First-principles data

1. AlCuNi (P3m1): PET-OMat-S (machine-learned potential) lowest ω_opt(Γ) (< 0 if imaginary) 109.1 cm-1
2. ordered In0.4Al0.6As (R3m): PET-OMAD-S (machine-learned potential) lowest ω_opt(Γ) (< 0 if imaginary) 32.52 cm-1
3. CrTiN2 (P4/mmm): DFT (PBEsol) lowest ω_opt(Γ) (< 0 if imaginary) 148.9 cm-1
4. Zr3CN2 (P-3m1): DFT (PBEsol) lowest ω_opt(Γ) (< 0 if imaginary) 143.1 cm-1
5. ScTaPd2Sn2 (R3m): MACE-MPA-0 (machine-learned potential) lowest ω_opt(Γ) (< 0 if imaginary) 67.58 cm-1
6. NbTiGeSi3 (C2): PET-OMAD-S (machine-learned potential) lowest ω_opt(Γ) (< 0 if imaginary) 151.0 cm-1
7. Ti2SiTe6 (C2/m): PET-OMat-S (machine-learned potential) lowest ω_opt(Γ) (< 0 if imaginary) 50.50 cm-1
8. NiPtGeSi (P21/m): DFT (PBE) lowest ω_opt(Γ) (< 0 if imaginary) 84.87 cm-1